Computed values

## IrSrSi (P4/nmm)
r2SCAN+rVV10 results
bulk modulus B0: 45 GPa

## V4Cr3Ir (P4/mmm)
r²SCAN results
Fermi-level density of states g(EF) in the presence of SOC: 0.34 per eV per atom
cohesive energy per atom with spin-orbit coupling (SOC): 4.67 eV per atom

## Cr2TlCl6 (P2_1/m)
r2SCAN+U+rVV10 results
Fermi-level density of states g(EF) in the presence of SOC: 0.29 per eV per atom

## Hg2Y (P6/mmm)
r²SCAN results
Y 4d projected DOS at the Fermi level (states/eV per Y atom): 1.07
Hg 5d projected DOS at the Fermi level (states/eV per Hg atom): 0.023

## Ce2CaSrAs4 (P2/m)
r2SCAN+rVV10 shifted to the HSE06 gap results
real part of the refractive index for E ∥ c at 589 nm: 3.32
refractive index along the b axis at 589 nm: 3.28
refractive index at 589 nm normal to the bc plane: 3.03

## Ru3Sc4Ge (R-3m)
r²SCAN results
rigidity modulus: 54.4 GPa
Young's modulus of elasticity: 144 GPa
Poisson's coefficient ν: 0.33
ρ: 6.89 g/cm3
B: 139 GPa
universal anisotropy index (5G_V/GR + KV/KR − 6): 0.30

## NdPtSi (I41md)
r²SCAN results
mean Bader basin volume V_Bader of Nd: 19.3 Å3
mean Bader basin volume V_Bader of Pt: 27.2 Å3
mean Bader basin volume V_Bader of Si: 17.4 Å3

## H14SiC4N2F6 (P-1)
r2SCAN+rVV10 results
Vzz at the N nucleus: 1.86 ×10²¹ V/m²
electric field gradient asymmetry η at the nitrogen nucleus: 0.20
unsigned quadrupole coupling constant (QCC) of N: 0.919 MHz
highest nuclear quadrupole resonance frequency of nitrogen: 0.736 MHz
Vzz at the Si nucleus: -0.88 ×10²¹ V/m²
electric field gradient asymmetry η at the silicon nucleus: 0.38

## Rh2GdB2C (I4/mmm)
r²SCAN results
d ln μ/d ln V of the magnetic moment μ: 0.04
B: 211 GPa

## ScFeMgO4 (Imma)
r2SCAN+U results
formation energy per atom: -2.85 eV per atom

## Ga2Si2O7 (C2/m)
r²SCAN results
NN Si–O separation: 1.59 angstrom
NN Ga–O separation: 1.92 angstrom

## Ag2MnCr2S6 (C2/m)
r²SCAN results
net spin moment: 0.00 μB per atom

## InIrRhTi (I-4m2)
r²SCAN results
colour parameter L*: 77
color coordinate a*: 2
yellowness (b*): -3
CIELAB chroma C*: 4

## PdGaF6 (P-1)
r²SCAN results
bulk modulus B0: 45 GPa

## C12H8Cl2N2O4S (P-1)
r2SCAN+rVV10 results
average electron effective mass: 18.00 m_e

## Ca2Co2RhIr2B4 (Fmmm)
r²SCAN results
product of resistivity and electron mean free path along the least favourable axis: 21.2 ×10⁻¹⁶ Ω m²